First-principles data

When IrNi4CuAl4 in Cm is calculated with rSCAN, the average DOS within approximately ±0.2 eV of the Fermi level is 0.392 states/eV per atom.

We ran r2SCAN meta-GGA on Co3Zn2 in P4/mmm (remark: doubtful) and found that its average DOS within approximately ±0.2 eV of the Fermi level is 0.412 states/eV per atom and its electron spin polarization in an energy window around EF is -29.97 %.

We ran HSE06 hybrid DFT on LaGa2 in P6/mmm (-1% uniaxial strain along [1-100]) and found that its average DOS within approximately ±0.2 eV of the Fermi level is 0.398 states/eV per atom, its mean carrier speed at the Fermi energy is 6.260 10⁵ m/s, its energy relative to the unstrained structure is 1.168 meV atom⁻¹ and its tension-positive uniaxial stress is -1.628 GPa.

We ran AM05 on Ba3LaZn4 in P4/mmm and found that its average DOS within approximately ±0.2 eV of the Fermi level is 0.796 states/eV per atom.

When Zr2WTi2C5 in R3m (+2% uniaxial strain along [0001]) is calculated with r2SCAN meta-GGA, the average DOS within approximately ±0.2 eV of the Fermi level is 0.203 states/eV per atom, the energy relative to the unstrained structure is 6.142 meV atom⁻¹ and the tension-positive uniaxial stress is 8.752 GPa.

We ran HSE06 hybrid DFT on URhSn5 in P4/mmm and found that its average DOS within approximately ±0.2 eV of the Fermi level is 0.553 states/eV per atom, its electron spin polarization in an energy window around EF is 13.60 % and its maximum atom-resolved spin moment is 2.439 μB.

When V3CrAl2C2 in P3m1 is calculated with SCAN+rVV10, the average DOS within approximately ±0.2 eV of the Fermi level is 0.567 states/eV per atom.

We ran HSE06 hybrid DFT on Ga2B2N3As in P3m1 and found that its average DOS within approximately ±0.2 eV of the Fermi level is 0.183 states/eV per atom.

When V3WFe2 in P4/mmm (on the lattice of Ta3WFe2) is calculated with GGA-PBEsol (remark: doubtful), the average DOS within approximately ±0.2 eV of the Fermi level is 0.952 states/eV per atom, the electron spin polarization in an energy window around EF is 26.00 % and the maximum atom-resolved spin moment is 2.090 μB.

When Co4ZnIn3 in P4/mmm is calculated with DFT-LDA, the average DOS within approximately ±0.2 eV of the Fermi level is 0.687 states/eV per atom.

We ran GGA-PBEsol on Fe2Pt2PdNi in P4mm and found that its average DOS within approximately ±0.2 eV of the Fermi level is 1.018 states/eV per atom, its electron spin polarization in an energy window around EF is -47.69 %, its maximum atom-resolved spin moment is 2.894 μB, its magnetocrystalline anisotropy energy E_MCA (positive favors an easy axis) is 0.872 meV atom⁻¹, its magneto-crystalline anisotropy energy (MAE) per volume (positive values favour an easy axis) is 10.63 MJ/m³ and its orbital part of the moment on the most strongly magnetic element is 0.066 μB.

When Ba3CaLa2N4 in Pm is calculated with BEEF-vdW, the average DOS within approximately ±0.2 eV of the Fermi level is 0.346 states/eV per atom.

When Ni2AgIn4 in R-3m is calculated with GGA-PBEsol, the average DOS within approximately ±0.2 eV of the Fermi level is 0.474 states/eV per atom, the G_Hill is 27.99 GPa, the polycrystalline Young's modulus (Hill) is 75.76 GPa, the elastic tensor component C11 is 113.7 GPa, the elastic tensor component C12 is 71.93 GPa and the elastic tensor component C13 is 69.67 GPa.

We ran GGA-PBEsol on Fe5PtCoNi3 in P4mm (+1.6% biaxial strain in the (001) plane, other dimensions held) and found that its average DOS within approximately ±0.2 eV of the Fermi level is 0.889 states/eV per atom, its electron spin polarization in an energy window around EF is -57.39 %, its maximum atom-resolved spin moment is 2.727 μB, its energy relative to the unstrained structure is 7.979 meV atom⁻¹ and its mean biaxial stress (tension positive) is 6.636 GPa.

We ran OFR2 on Ca2Rh in Fm-3m and found that its average DOS within approximately ±0.2 eV of the Fermi level is 0.784 states/eV per atom and its mean carrier speed at the Fermi energy is 3.938 10⁵ m/s.

When AlB4NP4 in R3m (at 5 GPa) is calculated with EV93, the average DOS within approximately ±0.2 eV of the Fermi level is 0.165 states/eV per atom.

When Sc5Ag4Zn in P4/mmm is calculated with GGA-PBEsol, the average DOS within approximately ±0.2 eV of the Fermi level is 0.868 states/eV per atom.

We ran DFT-LDA on Hg2MgTe3 in I4/mmm and found that its average DOS within approximately ±0.2 eV of the Fermi level is 0.399 states/eV per atom.

When V2Ir in Fd-3m (on the lattice of Cr2Ir) is calculated with r2SCAN meta-GGA, the average DOS within approximately ±0.2 eV of the Fermi level is 0.426 states/eV per atom.

We ran HSE03 on Nd2Ru2Al2C in C2/m and found that its average DOS within approximately ±0.2 eV of the Fermi level is 0.449 states/eV per atom, its electron spin polarization in an energy window around EF is -1.44 % and its maximum atom-resolved spin moment is 3.007 μB.

When BaPb in P-1 is calculated with HISS, the average DOS within approximately ±0.2 eV of the Fermi level is 0.343 states/eV per atom.

We ran GGA-PBEsol on La2CoAg in P21/m (+0.75% uniaxial strain along [010]) and found that its average DOS within approximately ±0.2 eV of the Fermi level is 0.746 states/eV per atom.

When Fe8Ag in I4/mmm is calculated with r2SCAN meta-GGA, the average DOS within approximately ±0.2 eV of the Fermi level is 0.565 states/eV per atom, the electron spin polarization in an energy window around EF is -59.46 % and the maximum atom-resolved spin moment is 2.924 μB.

We ran r2SCAN meta-GGA on Ru2Hf2C3 in C2/m (+2.25% uniaxial strain along [001], other dimensions held) and found that its average DOS within approximately ±0.2 eV of the Fermi level is 0.511 states/eV per atom, its energy relative to the unstrained structure is 6.985 meV atom⁻¹ and its tension-positive uniaxial stress is 7.817 GPa.